Simulation summary

## N on O's site in amorphous InGaZnO4, charge +1, as N bonded to an O, with O bonded to In at 2.15 Å, In at 2.24 Å, and N bonded to Ga at 1.92 Å, Ga at 1.94 Å, Zn at 2.03 Å
r2SCAN results
remark: a learned potential made the glass
O–N bond length: 1.496 Å
highest harmonic vibrational frequency of the defect atoms (host fixed): 843 cm⁻¹
Bader charge on that O atom: -0.83 e
Bader charge on that N atom: -0.97 e